Simulation summary

A (110) film of LaSb (about 15 Å thick, with Gd for the outermost La) was studied in HSE, where its computed energy gap equals 0.00 eV.

Within r²SCAN, Ge substituting for Se in Ag3NO3Se (space group R3c) (1 in 4) is found to have an a-axis lattice constant of 8.483 Å, a lattice parameter c of 11.16 Å, an average distance from the dopant site to its 4 nearest neighbors of 1.784 Å and a ΔV<sub>atom</sub>/V<sub>atom</sub> of -2.904 %.

Within HSE, AlCCrTi (space group P-6m2) is found to have a DOS near E<sub>F</sub> (about ±0.2 eV) of 0.457 states/eV per atom.

Rh2MoO6 (space group P42/mnm) was studied in HISS (remark: doubtful), where its computed lowest direct band-gap energy E<sub>dir</sub> equals 1.544 eV.

Within r²SCAN+rVV10, Hg substituting for Ag in RaAgSF (space group P4/nmm) (1 in 8) is found to have a total magnetic moment per cell of 1 μ_B and a highest spin magnetic moment among all atomic sites of 0.226 μ_B.

A zirconium dopant on a bismuth site in Bi<sub>2</sub>CaO<sub>4</sub> (space group C2/m) (on 1 of 8 sublattice sites) was studied in r²SCAN+rVV10 (remark: doubtful), where its total magnetic moment per cell equals 0.333 μ_B and its highest spin magnetic moment among all atomic sites equals 0.023 μ_B.

Within GGA-PBEsol, a neutral Zn-on-Mg antisite (site 1 of 3) in Mg5ZnO6 (space group P4/mmm) (48-atom cell, from the pure elements) is found to have a ΔE<sub>f</sub> of 2.77 eV.

The (100) surface of In2TeS4 (space group I4/m) (10.9 Å film) was studied in r²SCAN, where its mean nearest-neighbour (NN) spacing equals 2.479 Å, its slab thickness between the outermost nuclei equals 10.04 Å and its minimum atomic pair distance r<sub>min</sub> equals 2.421 Å.